tetragonal ZnCdO2 in P-4m2, tetragonal by r2SCAN (remark: doubtful: it includes the strain energy of another functional's geometry) -> energy of mixing from ZnO and CdO in the F-43m structure 24.20 meV/atom
cubic ZnCd3O4 in P-43m, cubic by r2SCAN (remark: doubtful: it includes the strain energy of another functional's geometry) -> energy of mixing from ZnO and CdO in the F-43m structure 13.29 meV/atom